Simulation summary

Task: estimate the r2SCAN+rVV10 result for a neutral Ni-site vacancy (site 2 of 3) in Fe₄PdNi₅ [Pmmm] (supercell of 40 atoms).
Answer: average DOS within approximately ±0.4 eV of the Fermi level 0.680 states/eV per atom, spin polarization ratio near the Fermi energy -58.46 %, total spin magnetic moment of the cell 61.36 Bohr magnetons and maximum local spin moment 3.127 Bohr magnetons

Task: estimate the HISS result for Zr on the Hf site in HfTiNi₂Ge₄ [P4mm] (1-in-4 replacement).
Answer: average DOS within approximately ±0.4 eV of the Fermi level 0.437 states/eV per atom

Q: What does HSE06 give for the (010) surface of Sc3Rh [Pnma] (4.2 Å film)?
A: The average DOS within approximately ±0.2 eV of the Fermi level is 0.540 states/eV per atom.

Task: estimate the HSE06 result for a neutral Mn-site vacancy (14-fold site) in Mn₄C [Pm3̄m] (supercell of 40 atoms).
Answer: average DOS within approximately ±0.4 eV of the Fermi level 0.481 states/eV per atom, spin polarization ratio near the Fermi energy -51.03 %, total spin magnetic moment of the cell 115.4 Bohr magnetons and maximum local spin moment 4.286 Bohr magnetons

Q: What does r2SCAN give for Al on the Ge site (site 1 of 5) in Ge₇C [Pmm2] (1-in-56 replacement)?
A: The average DOS within approximately ±0.4 eV of the Fermi level is 0.075 states/eV per atom.

Task: estimate the vdW-DF3-opt2 result for the (110) surface of Ru2NiCu [P4/mmm] (3.6 Å film) (remark: doubtful).
Answer: average DOS within approximately ±0.2 eV of the Fermi level 1.554 states/eV per atom

Task: estimate the HSE06 result for Ga on the Al site in MnAl [P4/mmm] (doped with 5% gallium) (remark: doubtful: it relaxed to a cell whose proportions differ from the given one's by over 8%).
Answer: average DOS within approximately ±0.4 eV of the Fermi level 0.390 states/eV per atom, spin polarization ratio near the Fermi energy -44.00 %, total spin magnetic moment of the cell 73.7 Bohr magnetons and maximum local spin moment 3.977 Bohr magnetons

Q: What does LDA give for a neutral H interstitial defect in CaLa₆Te₈ [I4/mmm] (supercell of 30 atoms) (remark: doubtful)?
A: The average DOS within approximately ±0.4 eV of the Fermi level is 0.457 states/eV per atom.

Q: What does rVV10 give for Ti substituting for W in 2H-WTe2 [P63/mmc] (12.5% Ti) (remark: doubtful: the cell isn't fully relaxed)?
A: The calculated ε(lowest unoccupied) − ε(highest occupied) is 0.000 eV.

Task: estimate the HISS result for a neutral Ti-site vacancy (6-fold site) in BaTi₂AlO₆ [Cm] (supercell of 30 atoms) (remark: doubtful: the cell, or its vacuum, may be too small for this result).
Answer: calculated largest energy gap near the Fermi level 3.431 eV, calculated ε(lowest unoccupied) − ε(highest occupied) 3.431 eV and maximum local spin moment 0.484 Bohr magnetons

Q: What does rSCAN give for Na₂Ba₆PN [P3̄m1]?
A: The average DOS within approximately ±0.4 eV of the Fermi level is 0.868 states/eV per atom.

Q: What does SG4 give for the (100) face of CaPtCuGa₂ [P4/nmm] (film thickness 8.5 Å)?
A: The work function φ is 3.9 eV.

Q: What does PBEsol give for Se on the Br site in InSnVBr₆ [P312] (1-in-18 replacement)?
A: The calculated largest energy gap near the Fermi level is 0.432 eV and the calculated ε(lowest unoccupied) − ε(highest occupied) is 0.000 eV.

Q: What does PBEsol give for the (100) face of FeSbSe [P2₁/c] (film thickness 11.3 Å)?
A: The work function φ is 4.6 eV.

Q: What does r2SCAN give for gamma′-TiCo₃ (remark: doubtful)?
A: The average DOS within approximately ±0.4 eV of the Fermi level is 0.760 states/eV per atom, the spin polarization ratio near the Fermi energy is -84.11 % and the maximum local spin moment is 1.247 Bohr magnetons.

Task: estimate the PET-OMat-S (machine-learned potential) result for Ti3MnPd4 [P4/mmm].
Answer: G_Hill 36.05 GPa, Young's modulus E in the Hill approximation 100.4 GPa, elastic modulus C11 184.2 GPa, elastic modulus C12 144.7 GPa, elastic modulus C13 138.9 GPa and elastic modulus C33 190.2 GPa